r2SCAN+rVV10//rev-vdW-DF2 run on dissociation of adsorbed N₂H₄ into 2 adsorbed NH₂ on Ir(211) at a Cp precoverage of 1.6 nm⁻², lateral cell area: 1.82 nm² (remark: the same calculation in rev-vdW-DF2 missed its lab check on clean surfaces' barriers; the clean surface's cell may differ in width) finished: ΔE_a,app (covered − clean), with gas-phase reference states = 0.45 eV